Computed values

formula  system  method  valence band maximum below the vacuum level [eV]
diamond-cubic germanium(1 1 1) surface  13.1 Å film, hydrogen-capped  PBEsol  4.36